We ran HSE06 (relaxed in HSE06) + transition-state theory with r2SCAN prefactors on interstitial H in amorphous InGaZnO4 of low density (5.53 g/cm³) (mean over sites) (remark: a learned potential made the glass; not checked against measurements; in r2SCAN it would probably ionise first at some sites) and found that its base-10 logarithm of the transition-state-theory rate (per second) of the lowest-barrier H hop between metal neighbors, q = -1, 100 °C is 0.9, its base-10 logarithm of the transition-state-theory rate (per second) of the lowest-barrier H hop between metal neighbors, q = -1, 250 °C is 4.3 and its base-10 logarithm of the transition-state-theory rate (per second) of the lowest-barrier H hop between metal neighbors, q = -1, 400 °C is 6.3.
When hydrogen interstitial (H_i) in a-In-Ga-Zn-O with In:Ga:Zn = 1:4:1 (site average) is calculated with HISS + transition-state theory with r2SCAN prefactors (remark: a learned potential made the glass; not checked against measurements; in r2SCAN it would probably ionise first at some sites; a larger cell would probably lower r2SCAN's barrier at some sites), the log10(rate/s⁻¹) at T = 100 °C, hydroxyl formation from H bound to metal, lowest-barrier hop, defect charge -1 is -4.8, the log10(rate/s⁻¹) at T = 250 °C, hydroxyl formation from H bound to metal, lowest-barrier hop, defect charge -1 is 0.4 and the log10(rate/s⁻¹) at T = 400 °C, hydroxyl formation from H bound to metal, lowest-barrier hop, defect charge -1 is 3.3.
We ran r2SCAN + transition-state theory on an O vacancy occupied by a single H atom in amorphous In-Ga-Zn-O (In:Ga:Zn = 5:1:6) (site average) (remark: a learned potential made the glass; not checked against measurements; in r2SCAN it would probably ionise first at some sites) and found that its log10(rate/s⁻¹) at T = 100 °C, hydroxyl formation from H bound to metal, lowest-barrier hop, defect charge +1 is -0.1, its log10(rate/s⁻¹) at T = 250 °C, hydroxyl formation from H bound to metal, lowest-barrier hop, defect charge +1 is 3.7 and its log10(rate/s⁻¹) at T = 400 °C, hydroxyl formation from H bound to metal, lowest-barrier hop, defect charge +1 is 5.8.
We ran DD-PBE0 + transition-state theory with r2SCAN prefactors on V_O in amorphous In-Ga-Zn-O (In:Ga:Zn = 1:1:4 at. ratio) (site average) (remark: a learned potential made the glass; not checked against measurements; in r2SCAN it would probably ionise first at most sites; a larger cell would probably lower r2SCAN's barrier at most sites) and found that its base-10 logarithm of the transition-state-theory rate (per second) for the lowest-barrier vacancy hop, q = 0, 100 °C is -12.4, its base-10 logarithm of the transition-state-theory rate (per second) for the lowest-barrier vacancy hop, q = 0, 250 °C is -4.8 and its base-10 logarithm of the transition-state-theory rate (per second) for the lowest-barrier vacancy hop, q = 0, 400 °C is -0.6.